Calculated properties

Al4Sb3As in P-43m, H on As's site, an ordered alloy / HSE06 / distance from the H atom to its nearest neighbour, Al (charge +2) 1.63 Å / displacement of the H atom from the lattice site (charge +2) 0.88 Å / distance from the H atom to its nearest neighbour, Al (charge -2) 1.64 Å / displacement of the H atom from the lattice site (charge -2) 1.22 Å